Computed values

compound, space group, system, functional, remark, result, experiment
MnNiSb2, "P-3m1, #164", -, TASK, not the ground state, calculated Eg 0.00 eV, -
Mg4Ge4Te3SSe4, "P1, #1", -, MN12-SX, -, calculated minimum direct band gap 2.280 eV, -
SnO2, "Fd-3m, #227", -, SevenNet-l3i5 (machine-learned potential), -, E_form -1.45 eV atom⁻¹, "SnO2 (tetragonal, P42/mnm): formation enthalpy -577.63 kJ/mol (298 K)"
CrCoPt6, P4mm, -2% biaxial strain in the (001) plane, PET-OMat-S (machine-learned potential), -, V/N 14.5 A^3/atom, -
Mg2BeCd2HgSe6, "Pm, #6", -, r2SCAN, -, me* 0.15 m₀, -
IrMn7, "Fm-3m, #225", -, PBEsol, doubtful, V/N 11.1 A^3/atom, -
C6H2B2Cl2O4, P-1, at 6 GPa, vdW-DF2, -, me* 1.38 m₀, -
AgZn2GaS4, "C2, #5", -, r2SCAN, -, energy relative to the I-42m ordering 12.43 meV/atom, -